formula & case & method & remark & work function with the adsorbate [eV] \\
\hline
bare Ta(110) & reacted GaMe3 (split into CH3Ga (on Ta) and 2 × CH3 (on Ta)), coverage 0.81 per nm² & r2SCAN on r2SCAN+rVV10 geometries & other products may be lower & 4.19 \\